Computed values

Q: What does WC give for cubic cadmium sulfide (F-43m) (+1% biaxial strain in the (111) plane)?
A: The E(ε) − E(0) is 1.489 meV/atom and the mean in-plane stress (negative in compression) is 0.980 GPa.